Calculated properties

r2SCAN on HSE06 geometries gives a Sr-for-Hf substitution in monoclinic HfO2 (charge -1, spin 1/2, about C1 symmetry, nucleus: Hf with 7 O at 2.04 to 2.23 Å, 6.77 Å from the atom with the most spin) (remark: this charge is never the stable one; the isotropic part lacks core polarization) an isotropic ¹⁷⁷Hf hyperfine coupling a of 2.63 MHz and an axial ¹⁷⁷Hf hyperfine coupling b (A∥ = a + 2b) of 0.32 MHz.
DFT-HSE06 gives a La-for-Zr substitution neighboring a Ta-for-Hf substitution in ordered Hf0.5Zr0.5O2 (Pc) (polar orthorhombic phase, Hf and Zr in alternate (001) planes, charge +1, spin 1/2, about C1 symmetry, nucleus: Hf with 7 O at 2.01 to 2.33 Å, 2.08 Å from the atom with the most spin) (remark: a lower, rearranged state exists; the isotropic part lacks core polarization) an isotropic ¹⁷⁷Hf hyperfine coupling a of -24.8 MHz and an axial ¹⁷⁷Hf hyperfine coupling b (A∥ = a + 2b) of -1.03 MHz.
DD-PBE0 on HSE06 geometries gives La on Hf's site next to Y on Hf's site in HfSiO4 (I41/amd) (charge 0, spin 1, about C1 symmetry, nucleus: Hf with 8 O at 2.03 to 2.29 Å, 2.09 Å from the atom with the most spin) (remark: the defect's images may have set the spin's place; the isotropic part lacks core polarization) an isotropic ¹⁷⁷Hf hyperfine coupling a of -9.17 MHz and an axial ¹⁷⁷Hf hyperfine coupling b (A∥ = a + 2b) of -0.31 MHz.